{"compound": "Cl elimination from adsorbed SiClF₃ to adsorbed SiF₃ on Si-terminated ZrSi₂(021) (lattice axes c < a < b)", "method": "r2SCAN+rVV10//rev-vdW-DF2", "remark": "the same calculation in rev-vdW-DF2 missed its lab check; DFT didn't follow the whole path", "activation barrier from the adsorbed reactant [eV]": 0.64, "energy of the transition state relative to the gas-phase reactant [eV]": 0.36}
{"compound": "the reaction Si2H6* → 2 SiH3* on Mo(321) precovered with 7.2 Cl per nm²", "system": "1.11 nm² cell", "method": "r2SCAN+rVV10//rev-vdW-DF2", "remark": "the same calculation in rev-vdW-DF2 missed its lab check on clean surfaces' barriers; the layer rearranges into a higher form than its reference, and a lower one may exist; an adsorbed state may be short-lived; it may split as it lands; only an estimate, as no saddle converged", "activation barrier from the adsorbed reactant [eV]": 0.28}
{"compound": "reaction Co(CH₂CHCH₂)(CO)₃* → Co(CH₂CHCH)(CO)₃* + H* on Co/Si-terminated CoSi(100) precovered with 15.4 H per nm²", "system": "periodic surface cell of 1.56 square nanometres", "method": "RPBE//rev-vdW-DF2", "remark": "an adsorbed state may be short-lived; the reactant is unbound in this method, so this means little", "activation barrier from the adsorbed reactant [eV]": 0.72}
{"compound": "reaction Ta(NH2)Cp2* → Ta(NH2)(Cp)* + (Cp)* on N-terminated ε-TaN(10-11)", "method": "optB88-vdW//rev-vdW-DF2", "remark": "the same calculation in rev-vdW-DF2 missed its lab check", "activation barrier from the adsorbed reactant [eV]": 0.24}
{"compound": "the reaction CH3I* → CH3* + I* on Al-terminated NiAl(100)", "method": "rev-vdW-DF2", "remark": "this method missed its lab check", "activation barrier from the adsorbed reactant [eV]": 0.27, "energy of the transition state relative to the gas-phase reactant [eV]": -0.47}
{"compound": "CH₃OH(ads) → CH₃(ads) + OH(ads) on EtCp-precovered Ru(101̄5) (1.8 (EtCp) per nm²)", "system": "periodic surface cell of 1.69 square nanometres", "method": "optB88-vdW//rev-vdW-DF2", "remark": "the same calculation in rev-vdW-DF2 missed its lab check on clean surfaces' barriers; only an estimate, as no saddle converged", "activation barrier from the adsorbed reactant [eV]": 0.43, "reverse activation barrier from the separately adsorbed products [eV]": 1.75}
{"compound": "elementary step CHCHCC(O)CH₂CH₂CC* + * → CCHCC(O)CH₂CH₂CC* + H* on Ir(100)", "method": "r2SCAN+rVV10//rev-vdW-DF2", "remark": "the same calculation in rev-vdW-DF2 missed its lab check", "activation barrier from the adsorbed reactant [eV]": 1.36}
{"compound": "(CH₃)₃CNH₂* → CH₃C(CH₂)(CH₃)NH₂* + H* on Rh(111) precovered with 1.3 hfac nm⁻²", "system": "1.57 nm² cell, hfac: hexafluoroacetylacetonate", "method": "optB88-vdW//rev-vdW-DF2", "remark": "the same calculation in rev-vdW-DF2 missed its lab check on clean surfaces' barriers", "activation barrier from the adsorbed reactant [eV]": 0.76}